DFT results

Within DFT-r2SCAN, Li2InGaO4 in I-4 (at 12 GPa) is found to have a calculated smallest direct gap of 3.010 eV.

La6BiPSe4 in C2/m was studied in DFT-r2SCAN, where its calculated bandgap energy equals 0.0 eV.

zinc-blende beryllium selenide in F-43m, no. 216 was studied in PET-OMat-S+D3(BJ) (machine-learned potential), where its V/N equals 17 Å³ per atom.

Ni2CuAgC8N8 in Amm2, no. 38 was studied in r²SCAN+D3(BJ) (remark: doubtful), where its harmonic mean of the directional hole effective masses equals 3.361 m_e.

Pd5Ge in C2/m, no. 12 (with the lattice vectors of Cu5Ge) was studied in r²SCAN+SOC, where its electronic density of states near the Fermi level (within about 0.2 eV) equals 0.591 states/eV per atom.

KSrCO3F in P-6m2, no. 187 (-3% equibiaxial strain in (0001)) was studied in DFT-r2SCAN, where its (0001) out-of-plane strain equals 1.117 %.

Within DD-RSH-CAM, zinc-blende SiGe in F-43m, no. 216 (+2.4% [001] uniaxial strain) is found to have a calculated smallest direct gap of 2.171 eV.

KAgGeCl6 in F-43m was studied in DFT-r2SCAN, where its calculated bandgap energy equals 2.1 eV.

TiAs2O6Cl2 in P-3, no. 147 was studied in GW (G0W0@PBEsol), where its calculated bandgap energy equals 5.3 eV.

Within DFT-PBEsol, LiNaMoS4 in I-4, no. 82 is found to have a V/N of 28 Å³ per atom.

Al4NP2As in R3m, no. 160 was studied in DFT (LDA), where its enthalpy of formation equals -0.6 eV/atom.

Within DD-PBE0, CdHg2S2Se in C2, no. 5 is found to have a calculated smallest direct gap of 1.853 eV.

Within DFT-PBEsol, LiKSSe4 in I-4, no. 82 (remark: without LO-TO splitting) is found to have a top zone-centre optical mode of 463 cm-1.

Within PET-MAD-S 1.6 (machine-learned potential), InGaAl3P5 in R3m, no. 160 (remark: without LO-TO splitting) is found to have a top zone-centre optical mode of 470 cm-1.

CsIrTe2 in R-3m, no. 166 (+0.75% [0001] uniaxial strain) was studied in DFT-r2SCAN, where its strain energy per atom equals 0.273 meV atom⁻¹ and its uniaxial stress (+ tensile, − compressive) equals 0.376 GPa.

Hf2TaNb3C4 in C2, no. 5 was studied in DFT-PBEsol, where its enthalpy of formation equals -0.7 eV/atom.

K4Sr4AsPBi2 in I4mm, no. 107 was studied in MACE-MPA-0+D3(BJ) (machine-learned potential) (remark: without LO-TO splitting), where its top zone-centre optical mode equals 189 cm-1.

Within DFT-PBEsol, AuCu5Al2 in I4/mmm, no. 139 is found to have a bulk modulus of 154 GPa.

TaZrTi2N4 in Pmm2, no. 25 was studied in DFT-HSE06, where its electronic density of states near the Fermi level (within about 0.2 eV) equals 0.345 states/eV per atom.

BaY2O4 (barium yttrium oxide) in Fd-3m, no. 227 (+1.5% equibiaxial strain in (110)) was studied in DFT-HSE06, where its calculated bandgap energy equals 4.8 eV.

Within HSEsol, Ir2AlGa in Fm-3m, no. 225 (with the lattice vectors of Ir2ZnGa) is found to have a calculated bandgap energy of 0.0 eV.

CsGeBr3 (cesium germanium tribromide) in Pnma, no. 62 was studied in DFT-PBEsol, where its lowest q = 0 optical phonon frequency ν_opt (minus sign if imaginary) equals -34.12 cm-1.

MgGeAs2 (magnesium germanium arsenide) in Pna21, no. 33 was studied in DD-RSH-CAM, where its calculated bandgap energy equals 1.7 eV.

WRu2Zn in Fm-3m, no. 225 was studied in DFT-PBEsol, where its lowest q = 0 optical phonon frequency ν_opt (minus sign if imaginary) equals 137.5 cm-1.

Ca3IrAl3Si2 in P-62m was studied in DFT-PBEsol, where its bulk resistivity at room temperature equals 48 μΩ·cm.

HfZrPtSe6 in P3m1, no. 156 (-0.5% equibiaxial strain in (0001)) was studied in DFT (LDA), where its electronic density of states near the Fermi level (within about 0.2 eV) equals 0.166 states/eV per atom, its strain energy per atom equals 0.598 meV atom⁻¹ and its average in-plane normal stress (+ tensile, − compressive) equals -0.805 GPa.

Within optB86b-vdW+U, Pb2CuO2F2 in I4/mmm, no. 139 (with the lattice vectors of Ba2CuO2F2) is found to have an electronic density of states near the Fermi level (within about 0.2 eV) of 0.128 states/eV per atom.

Within GFN1-xTB (tight binding), B5N4Sb in I-4 is found to have an elastic constant C13 of 155.7 GPa, an elastic constant C33 of 460.6 GPa, an elastic constant C44 of 219.2 GPa, an isotropic Poisson ratio (VRH) of 0.221, an empirical-model Hv of 24.85 GPa and a longitudinal sound velocity vl (polycrystalline) of 9.694 km/s.

Within MACE-MPA-0 (machine-learned potential), NiAs-type magnesium telluride in P63/mmc, no. 194 (+1.5% equibiaxial strain in (11-20)) is found to have a strain energy per atom of 3.309 meV atom⁻¹ and an average in-plane normal stress (+ tensile, − compressive) of 1.296 GPa.

Within DFT-PBEsol, Ag5Cu3 in P4/mmm (-0.75% uniaxial strain along [110]) is found to have a lowest q = 0 optical phonon frequency ν_opt (minus sign if imaginary) of 51.31 cm-1.

GaN (gallium nitride) in R3m, no. 160 (5 GPa) was studied in CAM-B3LYP, where its calculated bandgap energy equals 6.4 eV. Experimentally, GaN (hexagonal, P63mc) at ambient pressure has a band gap of 3.45 eV.

Sc2MnNi2Sn in P-3m1, no. 164 was studied in DFT-r2SCAN, where its electronic density of states near the Fermi level (within about 0.2 eV) equals 0.499 states/eV per atom, its spin polarization near EF equals 13.34 % and its maximum site-projected spin moment equals 4.122 μB.